crystal & case & functional & remark & result \\
\hline
isolated neutral Sr–Ru atom pair & lowest state found, repulsive part of V(R), classical collision of moving Sr with stationary Ru, lab-frame projectile energy & scalar-relativistic r2SCAN & not checked against measurements & nuclear stopping cross section (at 187 eV) 421 eV Å²; nuclear stopping cross section (at 560 eV) 836 eV Å²; nuclear stopping cross section (at 1867 eV) 1580 eV Å²; nuclear stopping cross section (at 5601 eV) 2470 eV Å² \\
isolated neutral Cr–Cs atom pair & lowest state found, repulsive part of V(R), classical collision of moving Cr with stationary Cs, lab-frame projectile energy & scalar-relativistic r2SCAN & not checked against measurements & nuclear stopping cross section (at 139 eV) 262 eV Å²; nuclear stopping cross section (at 417 eV) 482 eV Å²; nuclear stopping cross section (at 1391 eV) 843 eV Å²; nuclear stopping cross section (at 4174 eV) 1320 eV Å² \\
isolated neutral Ne–Tc atom pair & lowest state found, repulsive part of V(R), classical collision of moving Ne with stationary Tc, lab-frame projectile energy & scalar-relativistic r2SCAN & not checked against measurements & nuclear stopping cross section (at 121 eV) 107 eV Å²; nuclear stopping cross section (at 362 eV) 182 eV Å²; nuclear stopping cross section (at 1206 eV) 310 eV Å²; nuclear stopping cross section (at 3618 eV) 434 eV Å² \\
an isolated pair of neutral P and Xe atoms & lowest electronic state found, classical scattering by the repulsive part of the potential, P striking Xe at rest, by laboratory energy & scalar-relativistic r2SCAN & not checked against measurements & nuclear stopping cross section (at 124 eV) 180 eV Å²; nuclear stopping cross section (at 371 eV) 310 eV Å²; nuclear stopping cross section (at 1236 eV) 510 eV Å²; nuclear stopping cross section (at 3708 eV) 723 eV Å² \\
isolated neutral S–Nb atom pair & lowest state found, repulsive part of V(R), classical collision of moving S with stationary Nb, lab-frame projectile energy & scalar-relativistic r2SCAN & not checked against measurements & nuclear stopping cross section (at 135 eV) 199 eV Å²; nuclear stopping cross section (at 404 eV) 365 eV Å²; nuclear stopping cross section (at 1345 eV) 600 eV Å²; nuclear stopping cross section (at 4035 eV) 865 eV Å² \\
isolated neutral K–Fe atom pair & lowest state found, repulsive part of V(R), classical collision of moving Fe with stationary K, lab-frame projectile energy & scalar-relativistic r2SCAN & not checked against measurements & nuclear stopping cross section (at 243 eV) 360 eV Å²; nuclear stopping cross section (at 728 eV) 637 eV Å²; nuclear stopping cross section (at 2428 eV) 1140 eV Å²; nuclear stopping cross section (at 7285 eV) 1630 eV Å² \\